Simulation summary

Within SOGGA, LaYO₃ [P-6m2] is found to have an E_f of -3.3 eV atom⁻¹.

CoRhPt₄Al₆ [I4/mmm] was studied in revTPSS (remark: doubtful: it includes the strain energy of another functional's geometry), where its E_f equals -0.9 eV atom⁻¹.